Computed values

the reaction acac* → CH3C(CH)O* + CH3CO* on Ir(100), acac: acetylacetonate / r²SCAN+rVV10//rev-vdW-DF2 (remark: the same calculation in rev-vdW-DF2 missed its lab check) / barrier height from the adsorbed reactant to the transition state 0.40 eV
CH2CC on Al/Ru-terminated RuAl(110) / rev-vdW-DF2 / net Bader charge of the adsorbate -1.20 e / ΔWF on adsorption, 1.01 nm² per adsorbate -0.18 eV / wavenumber of the stiffest harmonic adsorbate mode 3077 cm-1
GeS2 with an amorphous structure, reaction Ge-S + NH3 → Ge-NH2 + H-S of one molecule with one Ge-S bond, at one 2.21 Å bond picked as typical, with the attacked Ge bonded to 4 S, and the leaving S to 2 Ge at an angle of 99° to the bond / transition-state theory on r²SCAN+rVV10 (remark: not checked against measurements; a learned potential made the glass; no tunnelling or back reaction) / base-10 logarithm of the ZPE-inclusive rate prefactor in s⁻¹ at 25 °C 15.3 / intrinsic rate constant at 400 °C with the molecule in place at the bond (log10 of the value in s⁻¹) 1.1 / log10 per-bond rate (s⁻¹, equilibrated with 1 bar of gas, 400 °C) -1.8 / base-10 logarithm of the ZPE-inclusive rate prefactor in s⁻¹ at 400 °C 13.8 / intrinsic rate constant at 900 °C with the molecule in place at the bond (log10 of the value in s⁻¹) 6.1 / log10 per-bond rate (s⁻¹, equilibrated with 1 bar of gas, 900 °C) 1.5
a-InGaZnO (In:Ga:Zn = 5:1:6), O atom (bonded to 1 In and 3 Zn; 2.25 Å from the defect) at an O vacancy holding one H (charge -1; as H on metal; the missing O was bonded to 4 In; nearest metals In at 1.5 Å, In at 2.1 Å, In at 2.2 Å, In at 2.5 Å and Zn at 3.7 Å) / HSE06 on r²SCAN geometries (remark: such values missed their lab check; a learned potential made the glass; it may ionize in a larger cell; metals trap two of the electrons, and in HSE06 such forms are almost never as stable as charge +1) / electric quadrupole coupling constant C_Q of the O-17 nucleus -2.24 MHz
clean (111) surface of rhodium, band of the in-plane vibration of H bonded to three Rh (the higher in wavenumber of 2 such; one mode per cell) at the reacting site before the step NMe2* + H* → HNMe2 (earlier: HNMe2 dissociates at a bond to H), 1.0 nm² cell / rev-vdW-DF2 (remark: not checked against measurements) / infrared intensity per cell for polarization perpendicular to the surface 0.2 km/mol
a-InGaZnO (In:Ga:Zn = 5:1:3), O atom (bonded to 2 In and 2 Zn at 2.03 to 2.32 Å), defect-free, quenched sample 5 / r2SCAN (remark: such values missed their lab check; a learned potential made the glass) / electric quadrupole coupling constant C_Q of the O-17 nucleus 4.35 MHz / quadrupolar asymmetry parameter ηQ 0.41
Tb-substituted polar orthorhombic Hf0.5Zr0.5O2 with Tb on 6.25% of cation sites and 1.56% of the O sites vacant to compensate it, stress-free, one quasi-random Hf15Zr15Tb2O63 cell, uniform polarization reversal through the tetragonal structure / r²SCAN+rVV10 (remark: 4f levels left out) / cell volume per cation at the saddle point 33.90 Å³ / calculated bandgap energy (at the transition state) 4.15 eV
the reaction Ti(N(CH3)2)3(Cp)* → Ti(N(CH3)2)3* + (Cp)* on Si-terminated C54-TiSi2(111) precovered with 13.2 H per nm², 1.82 nm² cell / RPBE//rev-vdW-DF2 (remark: the surface itself rearranges; counts from the reactant's rearranged layer; the top may be too high, as its layer is in a higher form than the reactant's; the search may have missed a lower arrangement of the layer; may include a further rebuilding of the surface; it binds differently on the clean surface) / ΔETS relative to the clean surface (gas-phase reference for both) 0.72 eV
tetragonal O2Ru (P4_2/mnm, No. 136), (001) slab, rutile-type structure, 15.5 Å slab, relaxed in the 1×1 cell, cut between atomic planes 1.55 Å apart, with Ru and O outermost on both sides / r2SCAN / work function φ 4.42 eV [experiment: O2Ru (P42/mnm): work function = 4.95 eV (uniformly oxidised above 600 C)]
2H-AlN, Al vacancy adjacent to Sc incorporated on the Al sublattice, charge -1, spin 1, about Cs symmetry, nucleus: N with 4 Al at 1.88 to 1.90 Å, 2.9 Å from the atom with the most spin, mean of 2 alike / DD-PBE0 on HSE06 geometries / ¹⁴N isotropic hyperfine coupling constant 1.80 MHz / nitrogen-14 anisotropic hyperfine parameter (A∥ − a)/2 1.04 MHz / ¹⁴N quadrupole coupling constant e²qQ/h -0.04 MHz / local spin population from Voronoi analysis 0.034 electrons
(-111) HfF4 surface, top Hf atom (originally bonded to 6 F) carrying 3 acac (the surface has 3 F fewer), 1.78 nm² cell / r²SCAN+rVV10 (remark: a state may be metastable) / net Bader charge on the Hf atom 2.88 e / total net charge on the ligands (Bader) -1.77 e / outward movement of the Hf atom 0.05 Å / shortest bond length between the Hf atom and the surface 2.14 Å / number of unbroken bonds between the Hf atom and the surface 4
H3PO4-mediated Ga–O bond scission in [Ga(OH)3–OSi(OH)3]⁻ (Ga silicate cluster model) in water, 3 further explicit waters, etchant at 1 mol/L, a path on which the metal first binds the new group / ωB97M-V/C-PCM//B3LYP-D4 (remark: this method missed its lab check; the change with temperature is unreliable; the metal has fewer neighbors than in many solids, so may react far more easily than its film; the metal may hold too few waters; ωB97M-V's barriers on metals are below measured ones; forms with a further bridge, which can be much lower, were left out) / log₁₀(k_TST/s⁻¹) per bond (80 °C, [etchant] = 1 M) 4.9 / log₁₀(k_TST/s⁻¹) per bond (160 °C, [etchant] = 1 M) 6.3
amorphous Nb2O5, reaction Nb-O + H2S → Nb-SH + H-O of one molecule with one Nb-O bond, at one 2.01 Å bond picked for a low transition state, with the attacked Nb bonded to 5 O, and the leaving O to 2 Nb at an angle of 151° to the bond / r²SCAN on r²SCAN+rVV10 geometries (remark: the same calculation in r2SCAN+rVV10 missed its lab check on reaction energies; a learned potential made the glass; other bonds change too; the search is unsure in glasses with a metal; the attacked bond doesn't fully break) / ΔrE relative to the infinitely separated molecule and glass, negative if exoergic -0.10 eV
orthorhombic antipolar HfO2 (space group No. 61, Pbca) containing terbium on 18.8% of its cation sites and charge-balancing oxygen vacancies on 4.69% of its O sites, stress-free, one quasi-random Hf26Tb6O61 cell / r2SCAN (remark: not checked against measurements; a more distorted form of the stress-free antipolar phase is lower) / pseudocubic short-axis length 5.096 Å / intermediate-length cell edge in the pseudocubic setting 5.143 Å / longest pseudocubic lattice parameter 5.264 Å
clean monoclinic HfO2(-111) slab, surface Hf atom (bonded to 5 O, and to I of the adsorbate; 0.8 Å below the adsorbate-free surface's top heavy atom) beside reacted TiI4 (split into I3Ti (on Hf and O) and I (on Hf)), coverage 0.76 per nm² / r²SCAN+rVV10 (remark: other products may be lower) / length of the shortest hafnium–oxygen bond 1.92 Å / maximum bond distance r_max(Hf–O) 2.29 Å / d(Hf–I_ads) 3.27 Å
lutetium-doped R3m InGaZnO4 with a dopant concentration of 1.4×10²¹ cm⁻³ (11.1% of the zinc sites), crystal with Ga and Zn in separate layers, periodic array of neutral dopants, at the undoped r2SCAN lattice / r2SCAN (remark: not checked against measurements) / average linear lattice strain if the cell were allowed to relax 0.526 % / relative change in lattice parameter c on relaxing the cell 0.777 % / eigenstrain perpendicular to the c axis 0.400 % / doping-induced linear strain coefficient β (ε = βN) 3.86 Å³ / calculated energy gap change attributable purely to doping-induced lattice strain -0.067 eV
MFM capacitor at V = 0 (film: Pca21 Hf0.5Zr0.5O2 (001), both electrodes: Mo (110)), 8 cation planes thick, ordered alloy, bcc Mo strained to fit the film, abrupt single-domain model, polarization counted from cubic fluorite, with Pt in place of the metal of the electrode's first plane at its top interface, polarized toward the top interface, at the interface that the polarization points toward / r²SCAN+rVV10 (remark: not checked against measurements; an electrode reconstructed; the film reconstructed here) / number of contacts per unit area between film O and electrode Pt atoms 5.0 per nm² / shortest distance from a film oxygen atom to an electrode platinum atom 2.21 Å / average O(film)–Pt(electrode) bond length 2.27 Å / number of contacts per unit area between film Hf and electrode Pt atoms 12.6 per nm² / shortest distance from a film hafnium atom to an electrode platinum atom 2.72 Å / average Hf(film)–Pt(electrode) bond length 3.23 Å
clean GaN(10-10) surface, etch step PF3(g) → F (on 1 Ga) + PF2 (on 1 Ga and 1 N), with the surface's Ga-N formed, and Ga-N parted (PF3 breaking its P-F bond), 0.99 nm² cell / r²SCAN+rVV10 (remark: the saddle covers only a later part of the step; charges from the smooth valence density) / overall Bader (AIM) charge on the atoms of gas-phase origin at the TS geometry 0.48 e
amorphous In-Zn oxide (In:Zn = 1:5), O atom (neighbours Zn at 1.95 Å (which has 5 O), Zn at 1.99 Å (4 O), Zn at 2.02 Å (4 O), In at 2.08 Å (4 O); 2.54 Å from the defect) at interstitial H (charge -1; as H on metal; nearest metals Zn at 1.7 Å, In at 1.9 Å, In at 2.8 Å, Zn at 2.8 Å and Zn at 2.9 Å) / r²SCAN ΔSCF (remark: not checked against measurements; a learned potential made the glass; usually not the lowest form at this charge; without the cell's charged background, about 0.2 eV higher per unit of positive charge) / O 1s core-level binding energy shift relative to the O average in the defect-free film -0.32 eV
silicon dangling bond back-bonded to three N atoms with an H atom added, near the interface of Si3N4 on GaN(1-100), 4.5 Å into the amorphous Si3N4 from interface 1 / TASK (remark: one site in one model; shallow levels aren't counted; a lower structure may be missing) / charge state with minimum formation energy at the GaN VBM 2 e / stable charge state for the Fermi level at the GaN conduction band minimum 0.00 e
NiSi2 (Fm-3m), Li migration by the interstitial mechanism / RPBE on r²SCAN geometries (remark: not checked against measurements) / barrier to long-range 3D migration 2.15 eV / formation energy of the highest transition state for Li migration, referenced to bulk Li 2.63 eV
clean (0001) surface of ruthenium, band of the rock of CH3 bonded to three Ru (the lower in wavenumber of 2 such; one mode per cell) at the reacting site after the step OMe* → O* + CH3* (earlier: OMe is adsorbed alone), 1.0 nm² cell / rev-vdW-DF2 (remark: not checked against measurements; the product may have lower forms) / infrared intensity per cell for polarization perpendicular to the surface 0.0 km/mol
hexagonal La2O3 (P-3m1, No. 164), C incorporated on the La sublattice, net spin 1 μB at charge -4 and 0 μB at charge -5 / r2SCAN (remark: the same atoms are lower as another defect; an unsure charge correction; this method missed its lab check) / (4−/5−) level relative to the valence band maximum 3.63 eV / (4−/5−) level's depth below the conduction band minimum 0.60 eV
Si2H6 adsorbed on Si-terminated tetragonal WSi2(112) precovered with 9.6 Si per nm², 1.24 nm² cell / r²SCAN+rVV10//rev-vdW-DF2 (remark: the same calculation in rev-vdW-DF2 missed its lab check on clean surfaces; the surface itself rearranges) / E_ads (negative if bound) -0.73 eV / adsorption energy relative to that on the clean surface (positive = destabilized) -0.34 eV
cubic NZr (Fm-3m, No. 225), under a constant hydrostatic tension of 2 GPa, in tension along [111], other stresses relaxed, stress and strain counted from the hydrostatic state / r2SCAN / d(Zr–N) of the most stretched bond at tensile strain ε = 0% 2.299 Å / d(Zr–N) of the most stretched bond at tensile strain ε = 1% 2.302 Å / d(Zr–N) of the most stretched bond at tensile strain ε = 2.5% 2.308 Å / d(Zr–N) of the most stretched bond at tensile strain ε = 5% 2.318 Å / d(Zr–N) of the most stretched bond at tensile strain ε = 7.5% 2.330 Å / d(Zr–N) of the most stretched bond at tensile strain ε = 10% 2.344 Å
Zn2SiO4 with an amorphous structure, reaction Zn-O + CH3OH → Zn-OCH3 + H-O of one molecule with one Zn-O bond, at one 1.94 Å bond picked for a low transition state, with the attacked Zn bonded to 4 O, and the leaving O to 1 Si and 2 Zn at angles of 91° and 164° to the bond / transition-state theory on r²SCAN+rVV10 (remark: not checked against measurements; a learned potential made the glass; other bonds change too; may be several orders of magnitude too high; the search is unsure in glasses with a metal; includes the molecule's move from another atom, where it may react more easily; rough, as the saddle's unstable mode wasn't resolved; the attacked bond doesn't fully break; no tunnelling or back reaction) / intrinsic rate constant at 25 °C with the molecule in place at the bond (log10 of the value in s⁻¹) 5.4
4H-CSi, C self-interstitial adjacent to S incorporated on the C sublattice, on the quasi-cubic site of C, net spin 1 μB at charge +3 and 0 μB at charge +2, in a metastable form at charge +2 / DD-r²SCAN (remark: the pair isn't bound at some charges; such barriers missed their lab check, and real ones can be far lower) / hole capture barrier Eb (classical, CCD, initial charge state q = +2) 0.00 eV / ΔEb for h⁺ capture (Marcus), initial charge state +2 0.00 eV
lone Nb atom on a free-standing 1H-MoS2 sheet, one layer thick, with Re substituting for one Mo, at the transition state for passing through / r²SCAN+rVV10 / perpendicular distance from the mid-plane of the sheet 0.37 Å / Nb Bader charge 1.55 e / Hirshfeld magnetic moment of Nb 0.00 Bohr magnetons / M_tot 0.0 Bohr magnetons / minimum Nb–S distance 2.32 Å / minimum Nb–Mo distance 2.55 Å
dissociation step *SiCl(CH3)3 → *SiCl(CH3)2 + *CH3 on the (110) facet of W / optB88-vdW//rev-vdW-DF2 (remark: the same calculation in rev-vdW-DF2 missed its lab check; the path may rise further; a lower path, on which other bonds change too, may exist; only an estimate, as no saddle converged; further bonds break past the saddle) / barrier height from the adsorbed reactant to the transition state 0.82 eV / apparent activation energy relative to the gas-phase reactant 0.08 eV
addition channel of the gas-phase RuOF4 + HI reaction leading to Ru(OH)F4I / PW6B95-D3(BJ)//ωB97X-D3(BJ) (remark: not checked against measurements; spin-contaminated) / 298 K reaction enthalpy -60.7 kJ mol⁻¹
chlorine-passivated Si0.5Ge0.5(100)-2×1 surface with a single Cl bonded to every dimer atom, etch step (*Ge)2SiCl2 + H(g) → (*Ge)SiHCl2 + *Ge• (H• breaking the Si-Ge back bond, from the Si side; once the site has reacted with 1 Cl2), at a site with one Si that starts bonded to Cl at 2.03, Cl at 2.09, Ge at 2.37 and Ge at 2.43 Å, whose 2.43 Å bond breaks, 1.22 nm² cell / r²SCAN+rVV10 (remark: includes the strain of a crowded layer; its k-points omit Γ, so the gap may be too wide; one random arrangement of the alloy) / HOMO level of the slab before the etch step (E_vac = 0) -6.29 eV / pre-reaction lowest unoccupied energy level of the slab with respect to vacuum -4.82 eV
chlorinated α-Al2O3(0001), with 5.1 terminal Cl and 5.1 bridging OH per nm², band of the antisymmetric Al-O stretch of OH bonded to three Al (7 modes per cell), 1.4 nm² cell / r²SCAN+rVV10 (remark: such values missed their lab check in r2SCAN+rVV10) / harmonic wave number of the lowest-energy mode in the band 637 cm-1 / highest harmonic frequency in the band 652 cm-1